{"formula": "Sr5GeAs2", "sg": "Pbam", "xc": "DFT-r2SCAN", "mean atomic volume [Å3/atom]": 33.0}